DFT results

Fe$_4$PtPdNi$_2$ (Cmmm, orthorhombic), at 5 gigapascals by TASK -> electronic density of states near the Fermi level (within about 0.2 eV) 0.561 states/eV per atom, spin polarisation near the Fermi level -59.07 %, largest local magnetic moment (spin contribution) 3.145 Bohr magnetons
Mg$_4$LaAl$_3$ (P4/mmm, tetragonal) by PET-OMat-S (machine-learned potential) -> lowest zone-center optical phonon frequency (negative if imaginary) 82.58 cm⁻¹
NiCo2Ge2 (P4/mbm), on the lattice of PdCo2Ge2 by PBEsol -> electronic density of states near the Fermi level (within about 0.2 eV) 0.757 states/eV per atom
Nb6CuAsP (P-6), +2.4% biaxial strain in the (0001) plane by LDA -> electronic density of states near the Fermi level (within about 0.2 eV) 0.901 states/eV per atom
Sr$_4$In$_5$La (P4/mmm, tetragonal) by MACE-MPA-0 (machine-learned potential) -> formation energy -0.45 eV per atom
ordered Sn$_{0.25}$Ge$_{0.75}$S (Pmmm, orthorhombic), at 1 gigapascals by SevenNet-l3i5 (machine-learned potential) -> cell volume per atom 21.1 A^3/atom
In$_4$Bi (P$\bar{3}$m1, trigonal) by PBEsol (remark: doubtful) -> electronic density of states near the Fermi level (within about 0.2 eV) 0.432 states/eV per atom
C$_8$H$_{18}$N$_2$O$_4$ (C2/m, monoclinic), at 3 gigapascals by rVV10 -> calculated bandgap 4.61 eV
CuBeSe2 (I-42d) by PET-OMat-S (machine-learned potential) -> Voigt–Reuss–Hill shear modulus 15.07 GPa, Hill-averaged Young's modulus 42.16 GPa, elastic constant C$_{11}$ 84.37 GPa, elastic constant C$_{12}$ 67.95 GPa, elastic constant C$_{13}$ 60.84 GPa, elastic constant C$_{33}$ 80.05 GPa
Ba3ZrTi2O9 (Amm2), at 6 GPa by r2SCAN -> conduction-band effective mass 0.66 m_0
Rh$_3$Pt$_4$ (Immm, orthorhombic), at 4 gigapascals by r2SCAN -> longest Rh–X distance (X = first-shell neighbor) 2.783 angstrom, volume change -1.389 %
Rb$_2$LiPF$_6$ (Fm$\bar{3}$m, cubic) by PBEsol (remark: doubtful) -> conduction-band effective mass 1.34 m_0
ordered GeSe$_{0.5}$Te$_{0.5}$ (Cm, monoclinic), -1.5% isotropic strain within the (001) plane by PBEsol -> ΔE vs. the undeformed cell 2.906 meV atom⁻¹, avg. in-plane stress (+ = tension) -1.264 GPa
Cu2As2SeS (Pc) by rev-vdW-DF2 -> electronic density of states near the Fermi level (within about 0.4 eV) 0.451 states/eV per atom
ordered Mg$_3$Ga$_{0.5}$Al$_{0.5}$ (P4/mmm, tetragonal) by r2SCAN (remark: doubtful: the k-mesh, or the interpolation on it, may be too coarse) -> elastic constant C$_{44}$ 32.86 GPa
CoAl$_2$SO$_8$ (Cmmm, orthorhombic), +0.8% isotropic strain within the (001) plane by r2SCAN -> net magnetization 0.08 μB/atom